Computed values

DFT-LDA run on Ca-Si co-doped wurtzite GaN with 8.33% Ca and 8.33% Si on the cation sites, (0001) film, 0% biaxial strain, one Ga40Ca4Si4N48 SQS (remark: not checked against measurements) finished: k_t^2 = 2.0 %
DFT-LDA run on wurtzite-phase GaN in which arsenic occupies 4.17% of the anion positions, Ga48N46As2 cell at its equilibrium lattice parameters (remark: not checked against measurements) finished: k_t^2 = 1.7 %
HSE06 hybrid DFT run on iron-doped wurtzite GaN (4.17% of cation sites), zero pressure, one Ga46Fe2N48 SQS (remark: not checked against measurements) finished: k_t^2 = 1.6 %
DFT (PBEsol) run on Ca-Zr co-doped wurtzite GaN with 16.7% Ca and 16.7% Zr on the cation sites, (0001) film, -2% biaxial strain, one Ga32Ca8Zr8N48 SQS (remark: not checked against measurements) finished: k_t^2 = 2.5 %